DFT results

| Formula | Symmetry | Case | Method | Remark | Result |
|---|---|---|---|---|---|
| Pb5CdTe6 | C2/m | +1% uniaxial strain along [100] | DFT (PBEsol) | doubtful: the gap is so narrow that the bands may be inverted | mean electron mass 0.17 electron masses |
| TiSiC2 | P3m1 | - | DFT (PBE) | - | density 3.495 g/cm³; mean distance to the nearest neighbour 1.944 Å; lattice constant a 3.216 Å; lattice constant c 10.60 Å; mean distance from the Ti site to its 4 nearest neighbours 2.019 Å |